DFT-PBEsol gives La2ScZn (No. 99) (remark: doubtful) a room-temperature resistivity of 101.6 micro-ohm cm. DFT-r2SCAN predicts that NbPd2 (No. 71) has a room-temperature resistivity of 12.3 micro-ohm cm. DFT-r2SCAN gives CaPdAuGa (No. 160) a room-temperature resistivity of 17.1 micro-ohm cm. DFT-PBEsol gives Heusler TiCu2Al a room-temperature resistivity of 16.4 micro-ohm cm.